Calculated properties

Within HSE06 hybrid DFT, a nitrogen atom occupying an oxygen lattice site next to a strontium atom occupying a hafnium lattice site in HfO₂ (Pca2₁, No. 29) (charge 0, spin 1/2, on the O site with 3 Hf at a mean 2.10 Å, about C1 symmetry, nucleus: O with 3 Hf at 2.06 to 2.15 Å, 2.65 Å from the atom with the most spin) (remark: the electron may be partly the host's own) is found to have a ¹⁷O principal hyperfine coupling constant (smallest in magnitude) of -6.78 MHz, a ¹⁷O principal hyperfine coupling constant (middle by magnitude) of -6.93 MHz, a largest-magnitude principal value of the ¹⁷O hyperfine tensor of -23.3 MHz and an A_iso^core(¹⁷O) of 4.20 MHz.